DFT results

Crystal & Case & Theory & Remark & Result \\
\hline
OH-terminated α-cristobalite SiO$_2$(101) bearing 4.9 single Si–OH groups per square nanometer & surface O atom (bonded to H and Si, and to Ta of the adsorbate; level with the adsorbate-free surface's top heavy atom) beside the adsorbed product of the step O-TaCl4* + SiH4 → O-TaHCl3* + SiH3Cl (earlier: TaCl5 binds at O-H and loses Cl as HCl), coverage = 0.61/nm2 & r2SCAN ΔSCF on r2SCAN+rVV10 geometries & its lab check passed, but had no case like this; the product may have lower forms & O 1s BE (vs. E$_{vac}$ of the adsorbate-free surface, one-point calibration to experiment) 539.42 eV; ΔBE(O 1s) vs. the substrate peak 1.45 eV; ΔBE_initial(O 1s) vs. substrate peak 1.34 eV; O 1s XPS shift due to final-state effects, measured from the substrate's own peak 0.11 eV \\
bare monoclinic HfO2(-111) & surface O atom (bonded to 2 Hf, and to B of the adsorbate; level with the adsorbate-free surface's top heavy atom) beside reacted B2H6 (rearranged), coverage 0.76 per nm² & PBEsol ΔSCF on r2SCAN+rVV10 geometries & its lab check passed, but had no case like this; other products may be lower & O 1s BE (vs. E$_{vac}$ of the adsorbate-free surface, one-point calibration to experiment) 536.33 eV; ΔBE(O 1s) vs. the substrate peak 0.68 eV \\